r2SCAN gives MoTaCN (P31m) a volumetric mass density of 11.17 g/cm3, a mean nearest-neighbour (NN) spacing of 2.061 Å, a lattice parameter along the a axis of 5.209 Å, a unit cell dimension c of 5.749 Å and an average distance from the Mo site to its first coordination shell of 2.121 Å.
r2SCAN predicts that ordered Cd0.6Hg0.4S0.8Te0.2 (R3m) has a volumetric mass density of 6.027 g/cm3, a mean nearest-neighbour (NN) spacing of 2.578 Å, a lattice parameter along the a axis of 4.257 Å, a unit cell dimension c of 52.37 Å and a mean distance between the mercury site and the 4 closest atoms of 2.648 Å.
r2SCAN gives Ba2Cu3Ag intermetallic (Cm) a volumetric mass density of 6.110 g/cm3, a mean nearest-neighbour (NN) spacing of 2.796 Å, an average distance between Ag and its 3 nearest neighbours of 2.671 Å and an average distance between Cu and its 3 nearest neighbours of 2.553 Å.
HSE06 gives the calcium gold nitride Ca2AuN (R-3m) a volumetric mass density of 5.869 g/cm3, a mean nearest-neighbour (NN) spacing of 2.617 Å, a lattice parameter along the a axis of 3.643 Å, a unit cell dimension c of 21.50 Å and a mean distance between the calcium site and the 3 closest atoms of 2.437 Å.
r2SCAN gives the nickel gold telluride NiAuTe (F-43m) a volumetric mass density of 11.16 g/cm3, a mean nearest-neighbour (NN) spacing of 2.646 Å, a lattice parameter along the a axis of 6.110 Å and a mean distance between the gold site and the 4 closest atoms of 2.646 Å.
r2SCAN gives ScGaO3 (R-3c) a volumetric mass density of 5.258 g/cm3, a mean nearest-neighbour (NN) spacing of 1.971 Å, a lattice parameter along the a axis of 5.268 Å, a unit cell dimension c of 12.82 Å and a mean distance between the scandium site and the 3 closest atoms of 2.011 Å.
r2SCAN gives Au4Sn3GeAs4 (P1) a volumetric mass density of 8.627 g/cm3, a mean nearest-neighbour (NN) spacing of 2.533 Å, a lattice parameter along the a axis of 6.464 Å, a unit cell dimension b of 6.676 Å, a unit cell dimension c of 7.763 Å and an average distance between Sn and its 4 nearest neighbours of 2.679 Å.
r2SCAN predicts that the tantalum aluminum boride Ta3AlB8 (P6/mmm) has a volumetric mass density of 10.07 g/cm3, a mean nearest-neighbour (NN) spacing of 1.974 Å, a lattice parameter along the a axis of 3.043 Å, a unit cell dimension c of 13.49 Å and a mean distance between the tantalum site and the 12 closest atoms of 2.451 Å.